First-principles data

Formula; Symmetry; Case; Theory; Remark; WF [eV]
SnGeS2Se2; Pm; two-dimensional crystal, thickness of 4 layers; rev-vdW-DF2; doubtful; 5.6